We ran r2SCAN on K5AuO2I2 (I4/mmm) and found that its net magnetic moment μ is 0.00 Bohr magnetons per atom.